Relaxed structures from a DFT study of CH3OH adsorbed on Ir(111) precovered with 1.9 (MeCp) per nm²

They can include metastable forms and reference structures, such as a clean host or a free molecule. Learned potentials proposed many of the starting structures, and made any amorphous part.

A slab (C19H25Ir150O), relaxed in rev-vdW-DF2 with the first 100 atoms held:
195
Lattice="13.643 0 0 -6.8215 11.8152 0 0 0 30" pbc="T T F"
Ir 1.364 0.788 6
Ir 4.093 0.788 6
Ir 6.821 0.788 6
Ir 9.55 0.788 6
Ir 12.279 0.788 6
Ir 0 3.151 6
Ir 2.729 3.151 6
Ir 5.457 3.151 6
Ir 8.186 3.151 6
Ir 10.914 3.151 6
Ir -1.364 5.514 6
Ir 1.364 5.514 6
Ir 4.093 5.514 6
Ir 6.822 5.514 6
Ir 9.55 5.514 6
Ir -2.729 7.877 6
Ir 0 7.877 6
Ir 2.729 7.877 6
Ir 5.457 7.877 6
Ir 8.186 7.877 6
Ir -4.093 10.24 6
Ir -1.364 10.24 6
Ir 1.364 10.24 6
Ir 4.093 10.24 6
Ir 6.822 10.24 6
Ir 0 0 8.228
Ir 2.729 0 8.228
Ir 5.457 0 8.228
Ir 8.186 0 8.228
Ir 10.914 0 8.228
Ir -1.364 2.363 8.228
Ir 1.364 2.363 8.228
Ir 4.093 2.363 8.228
Ir 6.822 2.363 8.228
Ir 9.55 2.363 8.228
Ir -2.729 4.726 8.228
Ir 0 4.726 8.228
Ir 2.729 4.726 8.228
Ir 5.457 4.726 8.228
Ir 8.186 4.726 8.228
Ir -4.093 7.089 8.228
Ir -1.364 7.089 8.228
Ir 1.364 7.089 8.228
Ir 4.093 7.089 8.228
Ir 6.821 7.089 8.228
Ir -5.457 9.452 8.228
Ir -2.729 9.452 8.228
Ir 0 9.452 8.228
Ir 2.729 9.452 8.228
Ir 5.457 9.452 8.228
Ir 0 1.575 10.456
Ir 2.729 1.575 10.456
Ir 5.457 1.575 10.456
Ir 8.186 1.575 10.456
Ir 10.914 1.575 10.456
Ir -1.364 3.938 10.456
Ir 1.364 3.938 10.456
Ir 4.093 3.938 10.456
Ir 6.822 3.938 10.456
Ir 9.55 3.938 10.456
Ir -2.729 6.301 10.456
Ir 0 6.301 10.456
Ir 2.729 6.301 10.456
Ir 5.457 6.301 10.456
Ir 8.186 6.301 10.456
Ir -4.093 8.665 10.456
Ir -1.364 8.665 10.456
Ir 1.364 8.665 10.456
Ir 4.093 8.665 10.456
Ir 6.821 8.665 10.456
Ir -5.457 11.027 10.456
Ir -2.729 11.027 10.456
Ir 0 11.027 10.456
Ir 2.729 11.027 10.456
Ir 5.457 11.027 10.456
Ir 1.364 0.788 12.684
Ir 4.093 0.788 12.684
Ir 6.821 0.788 12.684
Ir 9.55 0.788 12.684
Ir 12.279 0.788 12.684
Ir 0 3.151 12.684
Ir 2.729 3.151 12.684
Ir 5.457 3.151 12.684
Ir 8.186 3.151 12.684
Ir 10.914 3.151 12.684
Ir -1.364 5.514 12.684
Ir 1.364 5.514 12.684
Ir 4.093 5.514 12.684
Ir 6.822 5.514 12.684
Ir 9.55 5.514 12.684
Ir -2.729 7.877 12.684
Ir 0 7.877 12.684
Ir 2.729 7.877 12.684
Ir 5.457 7.877 12.684
Ir 8.186 7.877 12.684
Ir -4.093 10.24 12.684
Ir -1.364 10.24 12.684
Ir 1.364 10.24 12.684
Ir 4.093 10.24 12.684
Ir 6.822 10.24 12.684
Ir -0.002 0.008 14.904
Ir 5.441 0 14.921
Ir 10.913 0.012 14.908
Ir -1.368 2.368 14.911
Ir 1.353 2.361 14.9
Ir 4.091 2.363 14.904
Ir 6.814 2.361 14.904
Ir 9.568 2.358 14.899
Ir -2.714 4.721 14.91
Ir -0.012 4.723 14.914
Ir 2.719 4.743 14.909
Ir 5.45 4.738 14.899
Ir 8.189 4.729 14.888
Ir -4.097 7.108 14.914
Ir -1.365 7.094 14.902
Ir 1.378 7.082 14.909
Ir 4.087 7.093 14.914
Ir 6.812 7.092 14.898
Ir -5.449 9.445 14.907
Ir -0.009 9.446 14.9
Ir 2.743 9.444 14.907
Ir -2.734 9.453 14.908
Ir 5.442 9.452 14.914
Ir -4.082 11.806 14.904
Ir 1.366 11.812 14.891
Ir 9.51 3.952 17.042
Ir 1.338 8.684 17.046
Ir -5.48 11.043 17.044
Ir 2.725 1.589 17.062
Ir 5.466 1.588 17.112
Ir 8.178 1.569 17.063
Ir 1.381 3.939 17.061
Ir 4.091 3.913 17.06
Ir 6.83 3.948 17.07
Ir -2.732 6.288 17.053
Ir -0.012 6.309 17.067
Ir 8.173 6.282 17.07
Ir 6.827 8.673 17.05
Ir 0.037 11.041 17.055
Ir 2.704 11.041 17.069
Ir 5.46 11.018 17.055
Ir 0.025 1.562 17.165
Ir 5.482 6.288 17.157
Ir -1.343 8.646 17.151
Ir -2.727 11.044 17.25
Ir 10.89 1.559 17.271
Ir -1.362 3.968 17.274
Ir 2.713 6.282 17.277
Ir -4.12 8.644 17.274
Ir 4.096 8.693 17.273
C -0.486 1.857 19.217
C 5 6.595 19.216
C -1.849 8.918 19.206
C -2.036 10.407 19.242
C 11.762 1.294 19.261
C 10.796 2.358 19.306
C -0.697 3.346 19.262
C -2.103 3.649 19.308
C 3.61 6.023 19.265
C 2.633 7.077 19.31
C 4.775 8.083 19.257
C -3.252 8.377 19.258
C 3.366 8.375 19.306
C -4.2 9.46 19.306
C -3.433 10.737 19.299
H 4.795 2.587 19.373
O 5.274 1.74 19.529
H -1.253 11.054 19.638
H 11.583 0.299 19.675
H 9.802 2.271 19.746
H 0.075 3.998 19.677
H 3.436 5.027 19.679
H -3.449 7.387 19.678
H 5.541 8.743 19.671
H 2.937 9.277 19.746
H -3.823 11.653 19.743
H 7.068 2.795 19.843
H -2.527 4.551 19.75
H 1.646 6.979 19.761
H -5.193 9.389 19.753
H 0.59 0.196 20.095
H 1.496 1.731 20.081
H 6.12 4.962 20.095
H 6.989 6.505 20.069
H -0.759 7.255 20.066
H 0.123 8.805 20.088
C 0.498 1.286 20.219
C 5.998 6.048 20.216
C -0.869 8.342 20.209
H 7.052 1.065 20.286
C 6.466 1.993 20.3
H -1.218 8.527 21.243
H 0.162 1.493 21.254
H 6.191 2.252 21.335
H 5.663 6.254 21.251

A slab (C19H25Ir150O), relaxed in rev-vdW-DF2 with the first 100 atoms held:
195
Lattice="13.643 0 0 -6.8215 11.8152 0 0 0 30" pbc="T T F"
Ir 1.364 0.788 6
Ir 4.093 0.788 6
Ir 6.821 0.788 6
Ir 9.55 0.788 6
Ir 12.279 0.788 6
Ir 0 3.151 6
Ir 2.729 3.151 6
Ir 5.457 3.151 6
Ir 8.186 3.151 6
Ir 10.914 3.151 6
Ir -1.364 5.514 6
Ir 1.364 5.514 6
Ir 4.093 5.514 6
Ir 6.822 5.514 6
Ir 9.55 5.514 6
Ir -2.729 7.877 6
Ir 0 7.877 6
Ir 2.729 7.877 6
Ir 5.457 7.877 6
Ir 8.186 7.877 6
Ir -4.093 10.24 6
Ir -1.364 10.24 6
Ir 1.364 10.24 6
Ir 4.093 10.24 6
Ir 6.822 10.24 6
Ir 0 0 8.228
Ir 2.729 0 8.228
Ir 5.457 0 8.228
Ir 8.186 0 8.228
Ir 10.914 0 8.228
Ir -1.364 2.363 8.228
Ir 1.364 2.363 8.228
Ir 4.093 2.363 8.228
Ir 6.822 2.363 8.228
Ir 9.55 2.363 8.228
Ir -2.729 4.726 8.228
Ir 0 4.726 8.228
Ir 2.729 4.726 8.228
Ir 5.457 4.726 8.228
Ir 8.186 4.726 8.228
Ir -4.093 7.089 8.228
Ir -1.364 7.089 8.228
Ir 1.364 7.089 8.228
Ir 4.093 7.089 8.228
Ir 6.821 7.089 8.228
Ir -5.457 9.452 8.228
Ir -2.729 9.452 8.228
Ir 0 9.452 8.228
Ir 2.729 9.452 8.228
Ir 5.457 9.452 8.228
Ir 0 1.575 10.456
Ir 2.729 1.575 10.456
Ir 5.457 1.575 10.456
Ir 8.186 1.575 10.456
Ir 10.914 1.575 10.456
Ir -1.364 3.938 10.456
Ir 1.364 3.938 10.456
Ir 4.093 3.938 10.456
Ir 6.822 3.938 10.456
Ir 9.55 3.938 10.456
Ir -2.729 6.301 10.456
Ir 0 6.301 10.456
Ir 2.729 6.301 10.456
Ir 5.457 6.301 10.456
Ir 8.186 6.301 10.456
Ir -4.093 8.665 10.456
Ir -1.364 8.665 10.456
Ir 1.364 8.665 10.456
Ir 4.093 8.665 10.456
Ir 6.821 8.665 10.456
Ir -5.457 11.027 10.456
Ir -2.729 11.027 10.456
Ir 0 11.027 10.456
Ir 2.729 11.027 10.456
Ir 5.457 11.027 10.456
Ir 1.364 0.788 12.684
Ir 4.093 0.788 12.684
Ir 6.821 0.788 12.684
Ir 9.55 0.788 12.684
Ir 12.279 0.788 12.684
Ir 0 3.151 12.684
Ir 2.729 3.151 12.684
Ir 5.457 3.151 12.684
Ir 8.186 3.151 12.684
Ir 10.914 3.151 12.684
Ir -1.364 5.514 12.684
Ir 1.364 5.514 12.684
Ir 4.093 5.514 12.684
Ir 6.822 5.514 12.684
Ir 9.55 5.514 12.684
Ir -2.729 7.877 12.684
Ir 0 7.877 12.684
Ir 2.729 7.877 12.684
Ir 5.457 7.877 12.684
Ir 8.186 7.877 12.684
Ir -4.093 10.24 12.684
Ir -1.364 10.24 12.684
Ir 1.364 10.24 12.684
Ir 4.093 10.24 12.684
Ir 6.822 10.24 12.684
Ir -0.002 0.008 14.906
Ir 10.914 0.013 14.906
Ir -1.367 2.367 14.912
Ir 1.354 2.358 14.905
Ir 4.089 2.363 14.892
Ir 6.82 2.363 14.892
Ir 9.567 2.356 14.904
Ir -2.715 4.721 14.912
Ir -0.012 4.723 14.912
Ir 2.721 4.74 14.915
Ir 5.451 4.739 14.899
Ir 8.187 4.728 14.894
Ir -4.098 7.107 14.914
Ir -1.365 7.095 14.903
Ir 1.379 7.083 14.91
Ir 4.087 7.093 14.914
Ir 6.813 7.093 14.897
Ir -5.449 9.445 14.908
Ir -0.009 9.447 14.904
Ir 2.743 9.443 14.908
Ir -2.734 9.453 14.912
Ir 5.441 9.452 14.914
Ir -4.083 11.805 14.904
Ir -1.381 11.809 14.909
Ir 1.366 11.812 14.896
Ir 9.508 3.953 17.044
Ir 1.34 8.682 17.049
Ir -5.479 11.042 17.044
Ir 2.736 1.589 17.066
Ir 5.458 1.6 17.081
Ir 8.164 1.573 17.072
Ir 1.38 3.938 17.061
Ir 4.093 3.901 17.057
Ir 6.825 3.932 17.075
Ir -2.732 6.289 17.053
Ir -0.011 6.31 17.067
Ir 5.482 6.286 17.149
Ir 8.172 6.282 17.07
Ir 6.827 8.673 17.051
Ir 0.025 11.049 17.054
Ir 2.707 11.04 17.07
Ir 5.457 11.017 17.057
Ir 0.022 1.559 17.167
Ir -1.343 8.648 17.156
Ir 10.889 1.562 17.267
Ir -1.359 3.968 17.268
Ir 2.714 6.282 17.27
Ir -4.12 8.647 17.27
Ir 4.095 8.689 17.278
Ir -2.716 11.055 17.265
C -0.494 1.852 19.219
C 5.008 6.569 19.212
C -1.852 8.908 19.215
C 11.748 1.303 19.264
C 10.795 2.379 19.302
C -0.69 3.343 19.26
C -2.091 3.662 19.304
C 3.62 5.996 19.258
C 2.645 7.051 19.316
C 4.784 8.055 19.265
C 3.377 8.35 19.323
C -3.257 8.372 19.256
C -4.2 9.458 19.306
C -2.031 10.399 19.262
C -3.428 10.733 19.309
H 1.482 11.212 19.35
H 11.552 0.313 19.684
H 9.796 2.307 19.732
H 0.089 3.989 19.672
H -2.507 4.567 19.747
H 3.451 4.993 19.657
H -3.459 7.383 19.675
H 5.552 8.714 19.676
H -1.238 11.03 19.665
H 1.657 6.952 19.766
H 2.949 9.244 19.781
H -5.194 9.389 19.75
H -3.824 11.644 19.757
H 7.005 6.453 20.047
H -0.762 7.231 20.044
H 0.571 0.184 20.095
H 1.486 1.714 20.088
H 6.125 4.911 20.053
H 0.104 8.8 20.136
H 7.353 1.18 20.234
C 0.486 1.274 20.222
C 6.013 5.997 20.193
C -0.878 8.314 20.214
O 1.342 11.057 20.316
C 7.862 0.492 20.933
H 5.686 6.189 21.233
H -1.251 8.467 21.245
H 8.774 0.985 21.316
H 0.147 1.479 21.255
H 7.194 0.297 21.786

A slab (C19H25Ir150O), relaxed in rev-vdW-DF2 with the first 100 atoms held:
195
Lattice="13.643 0 0 -6.8215 11.8152 0 0 0 30" pbc="T T F"
Ir 1.364 0.788 6
Ir 4.093 0.788 6
Ir 6.821 0.788 6
Ir 9.55 0.788 6
Ir 12.279 0.788 6
Ir 0 3.151 6
Ir 2.729 3.151 6
Ir 5.457 3.151 6
Ir 8.186 3.151 6
Ir 10.914 3.151 6
Ir -1.364 5.514 6
Ir 1.364 5.514 6
Ir 4.093 5.514 6
Ir 6.822 5.514 6
Ir 9.55 5.514 6
Ir -2.729 7.877 6
Ir 0 7.877 6
Ir 2.729 7.877 6
Ir 5.457 7.877 6
Ir 8.186 7.877 6
Ir -4.093 10.24 6
Ir -1.364 10.24 6
Ir 1.364 10.24 6
Ir 4.093 10.24 6
Ir 6.822 10.24 6
Ir 0 0 8.228
Ir 2.729 0 8.228
Ir 5.457 0 8.228
Ir 8.186 0 8.228
Ir 10.914 0 8.228
Ir -1.364 2.363 8.228
Ir 1.364 2.363 8.228
Ir 4.093 2.363 8.228
Ir 6.822 2.363 8.228
Ir 9.55 2.363 8.228
Ir -2.729 4.726 8.228
Ir 0 4.726 8.228
Ir 2.729 4.726 8.228
Ir 5.457 4.726 8.228
Ir 8.186 4.726 8.228
Ir -4.093 7.089 8.228
Ir -1.364 7.089 8.228
Ir 1.364 7.089 8.228
Ir 4.093 7.089 8.228
Ir 6.821 7.089 8.228
Ir -5.457 9.452 8.228
Ir -2.729 9.452 8.228
Ir 0 9.452 8.228
Ir 2.729 9.452 8.228
Ir 5.457 9.452 8.228
Ir 0 1.575 10.456
Ir 2.729 1.575 10.456
Ir 5.457 1.575 10.456
Ir 8.186 1.575 10.456
Ir 10.914 1.575 10.456
Ir -1.364 3.938 10.456
Ir 1.364 3.938 10.456
Ir 4.093 3.938 10.456
Ir 6.822 3.938 10.456
Ir 9.55 3.938 10.456
Ir -2.729 6.301 10.456
Ir 0 6.301 10.456
Ir 2.729 6.301 10.456
Ir 5.457 6.301 10.456
Ir 8.186 6.301 10.456
Ir -4.093 8.665 10.456
Ir -1.364 8.665 10.456
Ir 1.364 8.665 10.456
Ir 4.093 8.665 10.456
Ir 6.821 8.665 10.456
Ir -5.457 11.027 10.456
Ir -2.729 11.027 10.456
Ir 0 11.027 10.456
Ir 2.729 11.027 10.456
Ir 5.457 11.027 10.456
Ir 1.364 0.788 12.684
Ir 4.093 0.788 12.684
Ir 6.821 0.788 12.684
Ir 9.55 0.788 12.684
Ir 12.279 0.788 12.684
Ir 0 3.151 12.684
Ir 2.729 3.151 12.684
Ir 5.457 3.151 12.684
Ir 8.186 3.151 12.684
Ir 10.914 3.151 12.684
Ir -1.364 5.514 12.684
Ir 1.364 5.514 12.684
Ir 4.093 5.514 12.684
Ir 6.822 5.514 12.684
Ir 9.55 5.514 12.684
Ir -2.729 7.877 12.684
Ir 0 7.877 12.684
Ir 2.729 7.877 12.684
Ir 5.457 7.877 12.684
Ir 8.186 7.877 12.684
Ir -4.093 10.24 12.684
Ir -1.364 10.24 12.684
Ir 1.364 10.24 12.684
Ir 4.093 10.24 12.684
Ir 6.822 10.24 12.684
Ir 2.723 0.018 14.915
Ir 5.457 0.006 14.904
Ir 10.909 0.003 14.914
Ir 13.636 0.005 14.896
Ir 1.372 2.356 14.909
Ir 4.088 2.364 14.913
Ir 6.812 2.358 14.904
Ir 9.569 2.351 14.913
Ir 12.264 2.363 14.914
Ir -2.729 4.737 14.906
Ir -0.001 4.734 14.906
Ir 2.739 4.715 14.905
Ir 5.44 4.719 14.908
Ir 8.188 4.722 14.894
Ir -4.074 7.082 14.901
Ir -1.367 7.093 14.912
Ir 1.354 7.085 14.906
Ir 4.088 7.089 14.89
Ir 6.821 7.089 14.89
Ir -2.715 9.447 14.912
Ir -0.013 9.448 14.914
Ir -5.456 9.454 14.893
Ir 2.72 9.467 14.916
Ir 5.45 9.462 14.897
Ir 1.38 11.808 14.909
Ir 8.161 1.59 17.048
Ir 1.342 3.954 17.044
Ir -4.135 8.677 17.044
Ir 0.004 1.584 17.051
Ir -1.363 3.927 17.059
Ir 9.527 3.949 17.067
Ir 6.848 3.957 17.054
Ir 2.736 6.315 17.066
Ir 5.457 6.326 17.078
Ir 8.167 6.298 17.066
Ir 4.092 8.627 17.055
Ir 1.379 8.665 17.062
Ir 6.825 8.658 17.074
Ir -5.471 11.008 17.071
Ir -2.733 11.015 17.053
Ir -0.01 11.035 17.068
Ir 5.48 11.007 17.131
Ir 5.477 1.557 17.158
Ir 0.024 6.29 17.164
Ir 2.7 1.559 17.269
Ir 10.916 1.603 17.305
Ir 4.108 3.966 17.267
Ir -2.755 6.285 17.268
Ir -1.365 8.693 17.272
Ir 2.711 11.018 17.281
C 4.959 1.811 19.215
C -0.481 6.592 19.217
C 5.004 11.258 19.182
C 11.653 0.921 19.28
C 3.55 1.285 19.256
C 2.617 2.379 19.305
C 4.794 3.303 19.265
C 3.399 3.647 19.311
C -1.871 6.02 19.26
C -2.848 7.073 19.311
C -0.705 8.079 19.263
C -2.113 8.369 19.309
C 3.617 10.708 19.268
C 2.673 11.791 19.329
C 10.257 1.268 19.377
H 7.684 5.324 19.387
H 3.339 0.298 19.675
H 12.443 1.56 19.681
H 1.621 2.317 19.745
H 5.592 3.926 19.675
H -2.042 5.025 19.674
H 0.061 8.738 19.681
H -2.544 9.269 19.75
H 3.424 9.708 19.66
H 8.787 2.812 19.843
H 3.01 4.561 19.76
H -3.837 6.965 19.759
H 5.78 10.79 19.801
H 1.685 11.71 19.784
H 6.019 0.12 20.057
H 6.916 1.662 20.126
H 0.602 4.937 20.094
H 5.704 6.325 20.067
H 1.502 6.477 20.08
C 5.921 1.206 20.218
C 9.754 2.426 20.196
H 10.47 3.259 20.177
C 0.507 6.027 20.218
O 7.537 5.325 20.365
H 7.081 7.381 20.478
C 6.634 6.387 20.666
H 5.559 1.378 21.25
H 9.629 2.105 21.247
H 0.169 6.232 21.252
H 6.381 6.301 21.732
